Q: What does SCAN+rVV10 give for the (110) surface of CaMgYZn (space group P4mm) (12.6 Å film)?
A: The density of electronic states g(E) within roughly 0.2 eV on either side of the Fermi level is 0.922 states/eV per atom.